First-principles data

Compound & Space group & Case & Theory & Remark & Result \\
\hline
Be$_{2}$TeS & I$\bar{4}$2d & - & DFT-r2SCAN & - & calculated E$_{gap}$ 2.62 eV \\
MgCu$_{2}$SiSe$_{2}$S$_{2}$ & C2 & p-type carriers & r2SCAN + spin-orbit coupling & - & thermopower S with 1e+18 carriers/cm³ at 600 K 732 μV/K; thermopower S with 1e+19 carriers/cm³ at 600 K 534 μV/K; thermopower S with 1e+20 carriers/cm³ at 600 K 341 μV/K; thermopower S with 1e+21 carriers/cm³ at 600 K 176 μV/K \\
FeInTeO6 & P42nm & at 600 K & r2SCAN+U & - & cubic force at classical thermal amplitudes (% of harmonic) 19; percentage of the inverse lifetime of heat-carrying phonons due to four-phonon collisions 7; 100 × κ$_{C}$/(κ$_{P}$ + κ$_{C}$) 9 \\
CaB$_{2}$S$_{4}$ & Cccm & - & DFT-r2SCAN & - & ε$_{∞}$ 4.98; ε$_{ion}$ 3.75; real part of the refractive index 2.23; birefringence Δn 0.218; normal-incidence reflectance below the band gap 0.145; α$_{e}$ 17.2 Å³ per formula unit \\
Ba2Cu2ZrS5 & C2/m & - & DFT-r2SCAN & - & heat capacity per unit mass at constant volume and 298 K 0.356 J g⁻¹ K⁻¹ \\
NiTi$_{2}$O$_{10}$P$_{2}$ & P2$_{1}$/c & - & r2SCAN+U and HSE06 & - & ε$_{∞}$ 3.66; ε$_{ion}$ 7.47; real part of the refractive index 1.91; birefringence Δn 0.158; normal-incidence reflectance below the band gap 0.098; α$_{e}$ 19.3 Å³ per formula unit \\
Ga$_{2}$Zn$_{3}$Se$_{6}$ & R3 & for T = 600 K & DFT-r2SCAN & - & a-axis lattice thermal conductivity of a single 100 nm grain 1.6 W/m·K; b-axis κ$_{ph}$ within one 100 nm crystallite 1.6 W/m·K; intragrain lattice thermal conductivity along c for a grain size of 100 nm 1.9 W/m·K \\
Ge$_{3}$TeSe$_{2}$ & P3m1 & - & r2SCAN + spin-orbit coupling & The undoped crystal's own electrons and holes change the coefficient by 10 μV/K or more up to 10¹⁸ per cm³ at 600 K and up to 10¹⁹ at 900 K, and the second set's often at heavier doping and lower temperature too. Those values, of which some even have their sign reversed, hang on the gap, and on giving electrons and holes the same relaxation time. r2SCAN usually makes a gap too narrow. HSE06 gives these bands a gap of 0.55 eV & undoped conductivity σ divided by scattering time τ at room temperature 0.00085 ×10¹⁸ per Ω m s; undoped conductivity σ divided by scattering time τ at 600 K 0.15 ×10¹⁸ per Ω m s; undoped conductivity σ divided by scattering time τ at 900 K 1.1 ×10¹⁸ per Ω m s \\